First-principles data

formula  symmetry  functional  result
AgCu3  #65  r2SCAN meta-GGA  average Cu Bader charge 0.05 e; average Ag Bader charge -0.16 e
Mo2VS4  #12  r2SCAN meta-GGA  average V Bader charge 1.33 e; average Mo Bader charge 1.23 e; average S Bader charge -0.95 e
SnCs2Br2Cl2  #139  r2SCAN+rVV10  average Cs Bader charge 0.87 e; average Sn Bader charge 1.27 e; average Br Bader charge -0.76 e; average Cl Bader charge -0.75 e
cubic antiperovskite BiCa3N  -  r2SCAN meta-GGA  average Ca Bader charge 1.38 e; average Bi Bader charge -2.08 e; average N Bader charge -2.08 e
Mg2Ni3Al  R-3m  r2SCAN meta-GGA  average Mg Bader charge 1.58 e; average Ni Bader charge -1.52 e; average Al Bader charge 1.42 e
La2GeSi2  #63  r2SCAN meta-GGA  average La Bader charge 1.33 e; average Ge Bader charge -1.20 e; average Si Bader charge -0.73 e
NpYTl2O6  #225  r2SCAN meta-GGA  average Tl Bader charge 0.77 e; average Y Bader charge 2.28 e; average Np Bader charge 2.93 e; average O Bader charge -1.12 e
U2Ni21B6  Fm-3m  r2SCAN meta-GGA  average U Bader charge 1.25 e; average Ni Bader charge -0.03 e; average B Bader charge -0.31 e